DFT results

[optB88-vdW] monoclinic ordered Hf₀.₅Ti₀.₅NbSe₄ in #12: ΔEf = -1.06 eV atom⁻¹
[r2SCAN] trigonal ordered ReS₀.₅Se₀.₅Te in #156 (remark: doubtful: it includes the strain energy of another functional's geometry): ΔEf = 0.00 eV atom⁻¹